Relaxed structures from a DFT study of Ge on Si's site at the C core of the Frank partial of vacancy type in SiC (P63mc)

They can include metastable forms and reference structures, such as a clean host or a free molecule. Learned potentials proposed many of the starting structures, and made any amorphous part.

The defect in the dipole's cell (C360GeSi359, charge +2), relaxed in r2SCAN:
720
Lattice="15.9459 -19.0004 0.0069 16.0182 19.0004 0.1043 0 0 12.3107" pbc="T T T"
Si 17.691 -13.535 0.032
C 17.712 -11.623 0.043
Si 15.936 -10.964 0.028
C 15.94 -9.072 0.035
C 3.547 2.268 0.021
Si 21.258 -10.863 0.066
C 21.255 -8.983 0.064
Si 19.475 -8.423 0.057
Si 24.802 -8.034 0.071
C 19.489 -6.54 0.069
Si 15.997 -5.933 0.055
Si 21.244 -5.859 0.075
C 16.05 -4.063 0.081
C 21.263 -3.995 0.091
Si 12.583 -3.365 0.062
Si 17.812 -3.437 0.095
C 17.889 -1.564 0.13
C 12.716 -1.535 0.13
Si 16.153 -0.938 0.127
Si 21.366 -0.91 0.142
Si 14.392 1.544 0.149
C 8.946 2.937 0.116
Si 5.338 3.026 0.066
C 14.285 3.403 0.128
C 19.485 3.424 0.141
Si 10.735 3.762 0.123
Si 21.242 3.992 0.14
Si 16.029 4.057 0.129
C 5.348 4.94 0.06
C 10.68 5.609 0.105
Si 7.102 5.776 0.084
C 16.004 5.929 0.111
C 21.268 5.852 0.104
Si 12.457 6.379 0.106
Si 17.767 6.574 0.108
C 7.122 7.67 0.076
C 12.467 8.253 0.092
C 17.767 8.467 0.089
Si 10.66 8.687 0.086
Si 15.991 9.081 0.089
C 10.665 10.565 0.07
Si 11.014 -0.915 0.157
C 11.037 0.876 0.175
C 16.125 0.927 0.155
Si 19.539 1.553 0.201
C 21.274 0.918 0.29
Ge 9.151 1.032 0.299
C 8.035 -3.367 1.343
Si 7.993 -5.268 1.432
Si 6.082 0.45 1.388
C 25.255 0.464 1.356
C 16.753 -16.741 1.533
C 13.222 -14.037 1.525
Si 15.017 -13.482 1.546
C 9.727 -11.105 1.52
Si 13.282 -10.828 1.545
C 7.948 -8.397 1.493
Si 11.524 -8.167 1.53
C 11.542 -6.288 1.532
C 6.179 -5.675 1.484
C 2.628 -2.891 1.479
Si 4.451 -2.284 1.474
Si 24.232 -1.101 1.543
C 4.357 -0.335 1.547
Si 0.738 0.335 1.506
Si 27.175 0.532 1.501
C 18.597 -14.176 1.575
Si 20.374 -13.466 1.603
C 15.038 -11.567 1.562
C 20.391 -11.556 1.605
Si 18.597 -10.975 1.588
C 18.6 -9.084 1.592
C 13.273 -8.938 1.552
C 23.927 -8.741 1.611
Si 16.832 -8.452 1.58
Si 22.121 -8.294 1.607
C 16.855 -6.566 1.593
C 22.124 -6.43 1.613
Si 13.36 -5.85 1.569
Si 18.62 -5.932 1.609
Si 23.872 -5.705 1.606
C 18.66 -4.061 1.629
C 13.425 -4 1.6
C 23.851 -3.886 1.601
Si 15.208 -3.427 1.621
Si 20.409 -3.4 1.636
Si 9.853 -3.074 1.556
Si 25.503 -2.973 1.599
C 29.109 -2.933 1.584
C 30.866 -0.303 1.587
C 6.274 2.421 1.611
C 27.353 2.521 1.584
Si 2.618 2.908 1.554
Si 29.17 3.029 1.608
Si 23.868 3.8 1.581
C 8.012 5.241 1.637
C 23.925 5.645 1.593
C 13.363 5.835 1.647
Si 25.745 5.998 1.611
Si 9.771 6.109 1.642
Si 15.123 6.537 1.647
Si 20.41 6.51 1.64
C 9.795 7.985 1.628
Si 7.98 8.387 1.617
C 15.121 8.423 1.631
C 20.415 8.393 1.621
Si 23.991 8.713 1.607
Si 13.33 8.944 1.628
Si 18.655 9.081 1.625
C 13.321 10.842 1.612
C 18.646 10.983 1.611
Si 11.513 11.301 1.608
Si 22.206 11.408 1.604
Si 16.861 11.637 1.61
C 11.5 13.215 1.597
C 16.847 13.561 1.597
Si 13.22 14.089 1.592
Si 18.643 14.18 1.594
Si 14.964 16.757 1.584
C 15.298 -1.56 1.66
C 20.501 -1.541 1.674
C 9.975 -1.233 1.722
Si 13.578 -0.931 1.665
Si 18.745 -0.935 1.674
C 13.561 0.914 1.687
C 18.696 0.929 1.728
Si 11.825 1.492 1.709
Si 16.962 1.562 1.696
C 11.664 3.305 1.664
Si 7.992 3.352 1.658
C 16.889 3.438 1.671
C 22.083 3.362 1.684
Si 13.407 3.986 1.664
Si 18.637 4.058 1.675
C 18.634 5.934 1.65
C 8.748 -0.225 1.915
Si 22.164 1.517 1.869
C 7.362 -0.677 2.213
Si 7.194 -2.542 2.818
Si 24.472 1.276 2.84
C 14.022 -16.689 3.044
Si 8.857 -7.874 3.029
C 8.856 -5.979 2.991
Si 5.324 -4.948 3.021
C 5.358 -2.983 2.994
Si 15.844 -16.086 3.07
C 15.898 -14.164 3.087
Si 17.69 -13.536 3.11
Si 12.371 -13.3 3.064
C 17.711 -11.623 3.122
C 12.38 -11.389 3.08
Si 15.936 -10.964 3.106
Si 21.257 -10.862 3.148
Si 10.634 -10.581 3.062
C 15.941 -9.072 3.113
C 21.255 -8.983 3.144
C 10.607 -8.692 3.063
Si 14.185 -8.374 3.097
Si 19.475 -8.423 3.135
Si 24.802 -8.034 3.15
C 14.213 -6.498 3.108
C 19.489 -6.54 3.147
C 24.805 -6.166 3.145
Si 15.997 -5.933 3.132
Si 10.686 -5.608 3.066
Si 26.526 -5.265 3.143
C 10.746 -3.743 3.093
Si 12.584 -3.362 3.138
Si 22.999 -3.312 3.138
C 26.497 -3.338 3.137
Si 28.156 -2.333 3.118
C 23.162 -1.416 3.112
C 1.667 -0.311 3.051
C 28.048 -0.27 3.067
Si 3.474 0.333 3.068
Si 29.935 0.358 3.117
C 3.543 2.268 3.096
Si 5.332 2.999 3.124
C 24.687 3.094 3.101
Si 26.532 3.324 3.129
C 5.349 4.926 3.142
C 26.592 5.244 3.149
Si 23.067 6.326 3.141
C 23.072 8.2 3.144
C 10.665 10.564 3.149
C 21.307 10.848 3.146
Si 14.177 11.554 3.148
Si 19.543 11.59 3.147
C 14.151 13.495 3.134
C 19.538 13.517 3.134
Si 15.931 14.19 3.134
C 15.901 16.121 3.125
Si 17.717 16.758 3.128
Si 21.244 -5.859 3.154
C 16.051 -4.063 3.157
C 21.263 -3.995 3.168
Si 17.813 -3.437 3.172
C 17.889 -1.564 3.206
C 12.727 -1.532 3.203
Si 11.031 -0.906 3.228
Si 16.154 -0.939 3.202
Si 21.366 -0.91 3.22
C 16.125 0.927 3.229
Si 14.392 1.545 3.224
C 8.96 2.845 3.189
C 14.285 3.403 3.205
C 19.485 3.424 3.219
Si 10.729 3.745 3.199
Si 21.242 3.992 3.218
Si 16.029 4.056 3.206
C 10.678 5.597 3.182
Si 7.098 5.773 3.168
C 16.004 5.929 3.188
C 21.268 5.852 3.182
Si 12.456 6.375 3.184
Si 17.767 6.574 3.186
C 7.121 7.668 3.158
C 12.466 8.251 3.17
C 17.767 8.467 3.167
Si 10.66 8.686 3.164
Si 21.32 8.954 3.156
Si 15.991 9.081 3.167
C 15.977 10.985 3.152
C 11.041 0.891 3.26
Si 9.244 1.012 3.35
Si 19.539 1.553 3.279
C 21.273 0.918 3.368
C 8.037 -3.363 4.411
C 25.254 0.464 4.434
Si 7.996 -5.261 4.507
Si 4.463 -2.298 4.545
C 16.754 -16.741 4.611
C 13.222 -14.037 4.604
Si 15.016 -13.482 4.625
C 15.038 -11.568 4.639
C 9.727 -11.106 4.598
Si 13.282 -10.828 4.623
C 13.273 -8.939 4.629
C 7.948 -8.398 4.57
Si 11.524 -8.167 4.606
C 11.543 -6.288 4.608
Si 13.361 -5.85 4.645
C 6.18 -5.674 4.56
Si 9.858 -3.069 4.625
C 2.635 -2.886 4.558
Si 24.232 -1.101 4.621
C 4.43 -0.328 4.594
Si 0.745 0.335 4.583
Si 6.164 0.398 4.575
Si 27.175 0.532 4.579
Si 2.618 2.907 4.628
C 18.596 -14.179 4.653
Si 20.375 -13.476 4.679
C 20.392 -11.563 4.684
Si 18.598 -10.978 4.666
C 18.601 -9.086 4.669
C 23.928 -8.743 4.689
Si 16.833 -8.453 4.658
Si 22.122 -8.295 4.685
C 16.856 -6.567 4.671
C 22.125 -6.431 4.691
Si 18.621 -5.933 4.686
Si 23.872 -5.705 4.684
C 18.66 -4.062 4.707
C 13.428 -3.999 4.675
C 23.851 -3.886 4.679
Si 15.21 -3.427 4.698
Si 20.409 -3.4 4.713
Si 25.503 -2.973 4.677
C 29.11 -2.932 4.662
C 15.305 -1.561 4.736
Si 13.586 -0.93 4.741
C 30.87 -0.302 4.666
C 6.294 2.348 4.654
C 27.353 2.521 4.662
Si 29.17 3.029 4.687
Si 8.02 3.317 4.719
C 11.667 3.306 4.742
C 16.888 3.438 4.748
Si 23.868 3.8 4.659
Si 13.408 3.986 4.741
C 8.015 5.214 4.707
C 23.925 5.645 4.67
C 13.364 5.835 4.725
C 18.634 5.934 4.728
Si 25.745 5.998 4.688
Si 9.772 6.1 4.717
Si 15.123 6.537 4.724
Si 20.41 6.51 4.718
C 9.795 7.978 4.705
Si 7.981 8.384 4.694
C 15.121 8.423 4.709
C 20.415 8.393 4.699
Si 23.991 8.712 4.684
Si 13.33 8.943 4.706
Si 18.655 9.081 4.703
C 13.321 10.841 4.69
C 18.646 10.983 4.69
Si 11.514 11.301 4.686
Si 22.208 11.409 4.682
Si 16.862 11.637 4.688
C 11.5 13.215 4.675
C 16.849 13.563 4.676
Si 13.22 14.089 4.67
Si 18.646 14.18 4.672
Si 14.966 16.757 4.663
C 20.501 -1.541 4.751
C 10.025 -1.23 4.786
Si 18.745 -0.935 4.751
C 13.572 0.915 4.766
C 18.696 0.929 4.805
Si 11.84 1.494 4.785
Si 16.961 1.562 4.773
C 22.083 3.362 4.762
Si 18.637 4.057 4.753
C 8.828 -0.199 4.913
Si 22.163 1.517 4.947
C 7.486 -0.687 5.228
Si 7.231 -2.553 5.906
Si 24.471 1.276 5.917
C 14.024 -16.689 6.122
Si 15.847 -16.087 6.148
Si 12.371 -13.3 6.142
Si 10.635 -10.582 6.139
C 10.608 -8.694 6.14
Si 8.858 -7.876 6.105
C 8.859 -5.983 6.066
Si 10.688 -5.608 6.141
Si 5.333 -4.945 6.098
C 5.378 -2.969 6.07
C 1.69 -0.311 6.121
C 28.05 -0.269 6.145
Si 3.499 0.34 6.144
C 15.899 -14.165 6.166
Si 17.691 -13.538 6.188
C 17.711 -11.625 6.199
C 12.38 -11.389 6.157
Si 15.936 -10.964 6.183
Si 21.26 -10.868 6.223
C 15.941 -9.073 6.191
C 21.257 -8.987 6.221
Si 14.186 -8.374 6.174
Si 19.477 -8.425 6.213
Si 24.802 -8.035 6.227
C 14.214 -6.498 6.185
C 19.49 -6.541 6.224
C 24.806 -6.167 6.222
Si 15.998 -5.934 6.209
Si 21.244 -5.859 6.231
Si 26.526 -5.265 6.22
C 16.052 -4.064 6.234
C 21.262 -3.995 6.246
C 10.751 -3.744 6.165
Si 12.589 -3.363 6.213
Si 17.813 -3.437 6.249
Si 22.999 -3.312 6.216
C 26.498 -3.337 6.215
Si 28.157 -2.332 6.196
C 23.161 -1.416 6.19
Si 29.94 0.359 6.195
C 3.55 2.264 6.17
Si 5.34 2.967 6.199
C 24.687 3.094 6.179
Si 26.532 3.324 6.207
C 5.36 4.899 6.209
C 26.592 5.244 6.227
Si 7.106 5.757 6.239
Si 23.067 6.326 6.219
C 7.124 7.657 6.232
C 12.466 8.25 6.247
C 23.072 8.2 6.222
C 17.767 8.467 6.245
Si 10.66 8.684 6.241
Si 21.32 8.955 6.234
Si 15.991 9.081 6.245
C 10.665 10.562 6.226
C 21.308 10.849 6.223
C 15.978 10.985 6.23
Si 14.178 11.554 6.226
Si 19.545 11.592 6.225
C 14.153 13.496 6.212
C 19.544 13.522 6.212
Si 15.933 14.192 6.212
C 15.906 16.123 6.203
Si 17.725 16.758 6.206
C 17.891 -1.565 6.283
C 12.744 -1.535 6.28
Si 11.051 -0.907 6.302
Si 16.157 -0.939 6.28
Si 21.365 -0.91 6.298
C 11.056 0.89 6.333
C 16.129 0.927 6.308
Si 14.397 1.544 6.303
C 8.961 2.835 6.268
C 14.286 3.403 6.283
C 19.485 3.423 6.296
Si 10.732 3.742 6.277
Si 21.241 3.991 6.295
Si 16.029 4.056 6.284
C 10.678 5.594 6.26
C 16.004 5.929 6.266
C 21.268 5.852 6.259
Si 12.456 6.374 6.261
Si 17.767 6.574 6.264
C 21.272 0.918 6.446
Si 9.258 1.003 6.415
Si 19.538 1.553 6.357
C 8.054 -3.383 7.483
C 25.255 0.464 7.511
C 7.949 -8.398 7.647
C 6.184 -5.673 7.638
Si 8.003 -5.273 7.583
C 2.641 -2.884 7.636
Si 4.47 -2.293 7.625
C 16.761 -16.742 7.689
C 18.6 -14.182 7.729
C 13.222 -14.037 7.681
Si 15.016 -13.482 7.702
C 15.038 -11.568 7.717
C 9.727 -11.105 7.675
Si 18.599 -10.981 7.742
Si 13.283 -10.828 7.7
C 18.602 -9.088 7.747
C 13.274 -8.939 7.707
Si 16.834 -8.454 7.735
Si 11.525 -8.168 7.683
C 16.856 -6.567 7.749
C 11.544 -6.29 7.684
Si 13.362 -5.851 7.723
Si 9.869 -3.069 7.696
C 29.112 -2.931 7.74
Si 24.232 -1.101 7.698
C 4.427 -0.322 7.685
C 30.88 -0.301 7.741
Si 0.76 0.336 7.661
Si 27.175 0.532 7.656
C 6.294 2.345 7.745
C 27.354 2.521 7.74
Si 2.626 2.904 7.711
Si 23.868 3.8 7.737
C 23.924 5.645 7.748
Si 13.221 14.09 7.748
Si 14.969 16.759 7.74
Si 20.381 -13.488 7.753
C 20.395 -11.571 7.756
C 23.928 -8.744 7.765
Si 22.123 -8.295 7.762
C 22.125 -6.431 7.768
Si 18.621 -5.933 7.764
Si 23.872 -5.705 7.761
C 18.66 -4.062 7.785
C 13.43 -4.001 7.752
C 23.851 -3.887 7.756
Si 15.211 -3.427 7.775
Si 20.408 -3.4 7.792
Si 25.503 -2.973 7.755
C 15.311 -1.562 7.815
C 20.5 -1.541 7.83
C 10.034 -1.229 7.848
Si 13.595 -0.931 7.819
Si 18.744 -0.936 7.83
Si 6.142 0.415 7.788
C 13.576 0.913 7.845
Si 29.171 3.03 7.764
Si 8.023 3.312 7.8
C 11.667 3.305 7.823
C 16.888 3.438 7.827
C 22.083 3.361 7.839
Si 13.408 3.986 7.82
Si 18.636 4.057 7.831
C 8.017 5.21 7.785
C 13.364 5.835 7.803
C 18.634 5.934 7.806
Si 25.745 5.998 7.766
Si 9.772 6.098 7.795
Si 15.123 6.537 7.802
Si 20.41 6.51 7.796
C 9.795 7.977 7.782
Si 7.982 8.383 7.769
C 15.121 8.423 7.786
C 20.415 8.394 7.777
Si 23.991 8.712 7.761
Si 13.33 8.942 7.783
Si 18.655 9.082 7.781
C 13.322 10.841 7.767
C 18.647 10.985 7.767
Si 11.514 11.301 7.763
Si 22.208 11.409 7.759
Si 16.863 11.638 7.766
C 11.501 13.215 7.752
C 16.852 13.564 7.753
Si 18.649 14.183 7.751
C 18.695 0.928 7.884
Si 11.843 1.492 7.864
Si 16.961 1.561 7.852
C 8.836 -0.178 7.962
Si 22.163 1.517 8.024
C 7.47 -0.705 8.238
Si 7.232 -2.544 8.944
Si 24.471 1.276 8.995
C 8.861 -5.985 9.145
C 5.382 -2.966 9.146
C 14.024 -16.688 9.198
Si 15.848 -16.086 9.224
C 15.9 -14.165 9.242
Si 12.371 -13.3 9.22
C 12.381 -11.389 9.235
Si 10.635 -10.582 9.217
C 10.609 -8.693 9.218
Si 8.859 -7.878 9.184
Si 10.69 -5.613 9.217
Si 5.334 -4.941 9.175
C 10.756 -3.75 9.239
C 1.694 -0.31 9.205
C 28.051 -0.269 9.22
Si 3.512 0.34 9.249
Si 17.692 -13.538 9.265
C 17.712 -11.625 9.276
Si 15.936 -10.964 9.26
Si 21.259 -10.865 9.297
C 15.941 -9.073 9.268
C 21.256 -8.985 9.297
Si 14.185 -8.374 9.252
Si 19.476 -8.424 9.29
Si 24.802 -8.035 9.304
C 14.212 -6.498 9.264
C 19.49 -6.54 9.302
C 24.805 -6.167 9.299
Si 15.997 -5.933 9.288
Si 21.244 -5.859 9.308
Si 26.526 -5.265 9.297
C 16.05 -4.063 9.314
C 21.262 -3.995 9.324
Si 12.592 -3.366 9.29
Si 17.812 -3.437 9.328
Si 22.999 -3.312 9.294
C 26.498 -3.337 9.291
Si 28.157 -2.332 9.273
C 23.161 -1.416 9.267
Si 29.939 0.359 9.269
C 3.557 2.265 9.255
Si 5.35 2.969 9.302
C 24.687 3.094 9.257
Si 26.532 3.324 9.284
C 5.36 4.904 9.29
C 26.592 5.245 9.305
C 10.678 5.595 9.338
Si 7.103 5.767 9.313
C 16.004 5.929 9.344
C 21.268 5.852 9.337
Si 23.067 6.326 9.296
Si 12.456 6.374 9.339
Si 17.767 6.574 9.341
C 7.122 7.663 9.306
C 23.073 8.2 9.3
C 12.466 8.25 9.325
C 17.767 8.468 9.323
Si 10.66 8.685 9.318
Si 21.32 8.955 9.311
Si 15.992 9.081 9.322
C 10.665 10.563 9.303
C 21.308 10.849 9.301
C 15.978 10.986 9.307
Si 14.178 11.555 9.303
Si 19.546 11.593 9.303
C 14.154 13.497 9.289
C 19.546 13.523 9.29
Si 15.934 14.192 9.29
C 15.908 16.124 9.28
Si 17.728 16.76 9.286
C 17.889 -1.565 9.364
C 12.75 -1.538 9.355
Si 11.062 -0.909 9.365
Si 16.154 -0.939 9.361
Si 21.365 -0.91 9.376
C 11.056 0.888 9.41
C 16.126 0.926 9.389
Si 9.256 0.996 9.449
Si 14.394 1.543 9.384
Si 19.539 1.553 9.435
C 8.958 2.835 9.354
C 14.285 3.402 9.362
C 19.485 3.423 9.374
Si 10.729 3.742 9.358
Si 21.242 3.991 9.373
Si 16.029 4.056 9.362
C 21.273 0.918 9.523
C 8.052 -3.377 10.555
C 25.255 0.464 10.588
C 7.948 -8.398 10.725
C 6.182 -5.673 10.716
Si 7.999 -5.272 10.658
C 2.642 -2.883 10.715
Si 4.474 -2.281 10.707
Si 0.744 0.335 10.735
Si 27.176 0.533 10.733
C 16.757 -16.741 10.765
C 18.599 -14.178 10.806
C 13.223 -14.037 10.758
Si 15.017 -13.482 10.779
Si 20.377 -13.473 10.828
C 15.039 -11.567 10.794
C 20.393 -11.561 10.832
C 9.727 -11.105 10.753
Si 18.598 -10.977 10.819
Si 13.283 -10.828 10.778
C 18.6 -9.085 10.824
C 13.273 -8.938 10.785
C 23.927 -8.742 10.842
Si 16.833 -8.453 10.813
Si 22.121 -8.295 10.839
Si 11.524 -8.167 10.762
C 16.855 -6.566 10.826
C 22.125 -6.431 10.846
C 11.542 -6.287 10.765
Si 13.36 -5.85 10.802
Si 18.62 -5.932 10.842
Si 23.872 -5.705 10.838
C 13.425 -4 10.834
C 23.851 -3.887 10.834
Si 9.875 -3.091 10.771
Si 25.503 -2.973 10.832
C 29.11 -2.932 10.817
Si 24.232 -1.101 10.775
C 4.433 -0.324 10.79
C 30.87 -0.302 10.815
C 27.354 2.521 10.817
Si 2.623 2.907 10.789
Si 29.171 3.029 10.841
Si 23.868 3.8 10.814
C 23.925 5.645 10.826
Si 25.745 5.998 10.844
Si 7.981 8.386 10.846
Si 23.991 8.712 10.84
C 13.321 10.842 10.844
C 18.647 10.985 10.844
Si 11.514 11.301 10.84
Si 22.208 11.409 10.837
Si 16.863 11.638 10.843
C 11.5 13.215 10.83
C 16.852 13.564 10.831
Si 13.22 14.089 10.825
Si 18.65 14.184 10.828
Si 14.966 16.758 10.816
C 18.66 -4.061 10.863
Si 15.208 -3.427 10.855
Si 20.408 -3.4 10.869
C 15.3 -1.561 10.898
C 20.501 -1.541 10.907
C 10.043 -1.254 10.908
Si 13.58 -0.931 10.904
Si 18.745 -0.935 10.908
C 8.834 -0.307 10.903
C 13.565 0.913 10.927
Si 11.829 1.492 10.942
Si 16.961 1.562 10.931
C 6.298 2.394 10.851
Si 8.008 3.345 10.872
C 11.664 3.305 10.902
C 16.889 3.438 10.904
C 22.083 3.362 10.917
Si 13.407 3.986 10.898
Si 18.637 4.058 10.908
C 8.014 5.235 10.858
C 13.363 5.835 10.881
C 18.634 5.934 10.883
Si 9.771 6.107 10.871
Si 15.123 6.537 10.879
Si 20.41 6.51 10.873
C 9.795 7.983 10.859
C 15.121 8.423 10.864
C 20.415 8.393 10.854
Si 13.33 8.944 10.86
Si 18.655 9.082 10.858
C 18.696 0.929 10.962
Si 22.163 1.517 11.102
C 7.543 -0.726 11.29
Si 6.115 0.484 11.27
Si 7.243 -2.582 12.048
Si 24.472 1.276 12.072
C 8.855 -5.979 12.225
C 5.382 -2.965 12.228
C 14.023 -16.689 12.276
Si 15.846 -16.086 12.301
C 15.899 -14.164 12.319
Si 12.371 -13.3 12.297
C 12.381 -11.388 12.313
Si 10.635 -10.581 12.295
C 10.607 -8.692 12.296
Si 14.185 -8.374 12.33
Si 8.857 -7.875 12.262
C 14.212 -6.498 12.342
Si 10.686 -5.61 12.301
Si 5.331 -4.943 12.255
C 10.745 -3.745 12.33
C 23.162 -1.417 12.345
C 1.656 -0.313 12.277
C 28.049 -0.27 12.298
Si 3.455 0.324 12.315
Si 29.937 0.359 12.348
C 24.687 3.094 12.334
C 24.805 -6.166 12.377
Si 26.526 -5.265 12.375
Si 22.999 -3.312 12.371
C 26.497 -3.338 12.369
Si 28.156 -2.333 12.35
Si 26.532 3.324 12.362
C 26.593 5.244 12.382
Si 23.067 6.326 12.374
C 23.072 8.2 12.377
Si 21.32 8.954 12.389
C 21.308 10.848 12.378
C 15.977 10.985 12.384
Si 14.177 11.554 12.381
Si 19.545 11.592 12.381
C 14.151 13.495 12.367
C 19.544 13.522 12.368
Si 15.931 14.19 12.367
C 15.9 16.12 12.357
Si 17.716 16.756 12.361
